Simulation summary

Compound	Space group	Method	Unit-cell edge length a [Å]	c lattice constant [Å]	Calculated density [g/cm3]	⟨d<sub>NN</sub>⟩ [Å]
ordered SnS<sub>1.75</sub>Se<sub>0.25</sub>	P3m1	r2SCAN+D3(BJ)	3.680	23.92	4.607	2.583